DFT results

tetragonal Mo5Si3(110) contact on cubic Ar(100) | r²SCAN+rVV10 with HSE06 band edges (remark: this method failed a lab check: a barrier's change between two metals on one substrate) | electron barrier: 3.05 eV | hole barrier: 7.37 eV
α-Ta(110)/hexagonal CaTa4O11(11-20) | r²SCAN+rVV10 | shortest distance across: 1.99 Å
GaSb0.1875P0.8125/AlP0.25As0.75 interface, pseudomorphic on GaAs(001) | HSE06 with spin–orbit coupling | electron barrier from the first layer into the second: -0.201 eV | hole barrier from the first layer into the second: 0.679 eV | computed first layer's gap: 1.46 eV | computed second layer's gap: 1.94 eV
cubic SrO(100) grown on tetragonal ZnSiAs2(100) | r²SCAN+rVV10 with HSE06 band edges | valence offset (film less substrate): -1.66 eV | conduction offset (film less substrate): 1.43 eV
cubic Sc3InN(111)/rhombohedral RbDyO2(0001), coincidence cell 2 | r²SCAN+rVV10 | shortest distance across: 3.18 Å | interface dipole: 3.30 eV
In0.25Al0.1875Ga0.5625As/In0.4375Al0.1875Ga0.375As interface, pseudomorphic on GaAs(001) | HSE06 with spin–orbit coupling | electron barrier from the first layer into the second: -0.145 eV | hole barrier from the first layer into the second: -0.0458 eV | computed first layer's gap: 1.26 eV | computed second layer's gap: 1.07 eV
γ-Bi2MoO6(120) grown on monoclinic Ta2O5(100) | r²SCAN+rVV10 with HSE06 band edges | valence offset (film less substrate): 0.592 eV | conduction offset (film less substrate): -1.05 eV
rhombohedral CuAlO2(01-12)/monoclinic Ga2O3(100) | r²SCAN+rVV10 | work of separation: 1.63 J/m² | shortest distance across: 1.90 Å | interface dipole: 0.539 eV